Computed values

## V_O–F complex near the a-Al2O3/a-InGaZn4O7 interface, 0.2 Å from interface 1 on the amorphous Al2O3 side
r²SCAN results
remark: one site in one model; shallow levels aren't counted
Fermi-level-independent charge state in the band gap of amorphous InGaZn4O7: 1 e

## V_O–F complex near the a-HfO2/a-InGaZn4O7 interface, 5.4 Å from interface 1 on the amorphous HfO2 side
HISS results
remark: one site in one model; shallow levels aren't counted
Fermi-level-independent charge state in the band gap of amorphous InGaZn4O7: 1 e